DFT results

antipolar orthorhombic (Pbca) ZrO2 with N on 3.12% of the anion sites and H on 3.12% of the anion sites, Zr32O60N2H2 supercell, cell shape and volume relaxed to zero stress / r2SCAN+rVV10 / cell volume per cation: 33.75 Å^3